With HSE06 + Boltzmann transport with a constant mean free path, we obtain for orthorhombic Ru5Si3 in #55 (at the r2SCAN equilibrium geometry, lattice constants ordered c < a < b) (remark: not checked against measurements) a relative resistivity change in a transverse magnetic field (orbital effect, averaged over three axes, B times mean free path of 100 T nm) of 1.5 %, a relative resistivity change in a transverse magnetic field (orbital effect, averaged over three axes, B times mean free path of 1000 T nm) of 36 %, a three-axis-averaged longitudinal orbital magnetoresistance at Bλ = 100 T·nm of 0.54 % and a three-axis-averaged longitudinal orbital magnetoresistance at Bλ = 1000 T·nm of 15 %.